barium copper antimonide BaCuSb [P6_3/mmc, #194], (0001) face, top layer a half-occupied layer of Ba, then CuSb; r2SCAN+rVV10; work function 1.6 eV
Pd2ZrSn intermetallic [Fm-3m, #225], (100) face, top layer a half-occupied layer of Pd, then ZrSn; r²SCAN; work function 4.1 eV